{"formula": "Mo3B2", "sg": "P4/mbm", "case": "(301) slab", "xc": "r2SCAN meta-GGA", "surface formation energy [J m⁻²]": 3.10}
{"formula": "AgBiI4", "sg": "P2/c", "case": "(010) slab", "xc": "r2SCAN+D4", "surface formation energy [J m⁻²]": 0.17}
{"formula": "GdYGa18B4N24", "sg": "P1", "case": "(012) slab", "xc": "r2SCAN meta-GGA", "surface formation energy [J m⁻²]": 1.30}
{"formula": "Na2Ba3Ca5B6N12", "sg": "R-3m", "case": "(01-12) surface", "xc": "r2SCAN meta-GGA", "surface formation energy [J m⁻²]": 0.86}
{"formula": "Ba2Cd3O5", "sg": "Immm", "case": "(105) surface", "xc": "r2SCAN meta-GGA", "surface formation energy [J m⁻²]": 0.68}
{"formula": "Sr2MnCu2N", "sg": "Cmmm", "case": "(111) slab", "xc": "r2SCAN meta-GGA", "surface formation energy [J m⁻²]": 0.79}
{"formula": "ordered Hg0.25Zn0.75Te", "sg": "I-42m", "case": "(110) slab", "xc": "r2SCAN+rVV10", "surface formation energy [J m⁻²]": 0.39}
{"formula": "HfTi2Ni2", "sg": "C2/m", "case": "(10-1) slab, no spin", "xc": "r2SCAN meta-GGA", "surface formation energy [J m⁻²]": 1.99}
{"formula": "LiGeIrO4", "sg": "P4122", "case": "(100) slab", "xc": "r2SCAN meta-GGA", "surface formation energy [J m⁻²]": 1.22}
{"formula": "Sc4Si3Te", "sg": "Cmcm", "case": "(010) slab", "xc": "r2SCAN+rVV10", "surface formation energy [J m⁻²]": 0.25}
{"formula": "Cd2SiO4", "sg": "Fddd", "case": "(101) slab", "xc": "r2SCAN meta-GGA", "surface formation energy [J m⁻²]": 0.88}
{"formula": "Al2VO4", "sg": "P4122", "case": "(211) slab", "xc": "r2SCAN+U", "remark": "may be polar", "surface formation energy [J m⁻²]": 2.00}
{"formula": "HgSi2O4", "sg": "P3m1", "case": "(10-13) slab", "xc": "r2SCAN meta-GGA", "remark": "perhaps lowered by a distortion", "surface formation energy [J m⁻²]": 1.01}
{"formula": "Ta2NbRe2", "sg": "I4/mmm", "case": "(110) slab", "xc": "r2SCAN meta-GGA", "surface formation energy [J m⁻²]": 3.17}
{"formula": "LiBaAl3N4", "sg": "P-1", "case": "(100) slab", "xc": "r2SCAN+rVV10", "surface formation energy [J m⁻²]": 1.27}
{"formula": "SrNi2Ge2", "sg": "I4/mmm", "case": "(103) slab, no spin", "xc": "DFT (PBEsol)", "surface formation energy [J m⁻²]": 0.99}
{"formula": "ordered MoSe1.5S0.5", "sg": "R3m", "case": "(11-20) slab", "xc": "r2SCAN meta-GGA", "surface formation energy [J m⁻²]": 1.24}
{"formula": "OsZnSi", "sg": "Fdd2", "case": "(110) slab", "xc": "r2SCAN meta-GGA", "surface formation energy [J m⁻²]": 2.01}
{"formula": "LaY3Hf3N8", "sg": "Cmc21", "case": "(001) surface", "xc": "r2SCAN meta-GGA", "remark": "may be polar", "surface formation energy [J m⁻²]": 1.46}
{"formula": "TaMoN2", "sg": "P3m1", "case": "(10-10) slab", "xc": "r2SCAN meta-GGA", "surface formation energy [J m⁻²]": 2.50}
{"formula": "K8Mg7InOF23", "sg": "P4mm", "case": "(100) surface, another cut", "xc": "r2SCAN+rVV10", "surface formation energy [J m⁻²]": 0.70}
{"formula": "V6MoSe11S3", "sg": "R3", "case": "(0001) slab", "xc": "r2SCAN+D4", "surface formation energy [J m⁻²]": 0.16}
{"formula": "t-BaSnF4", "case": "(001) slab", "xc": "r2SCAN meta-GGA", "surface formation energy [J m⁻²]": 0.06}
{"formula": "VNi2Be", "sg": "P4/mmm", "case": "(101) surface, no spin", "xc": "r2SCAN meta-GGA", "surface formation energy [J m⁻²]": 2.94}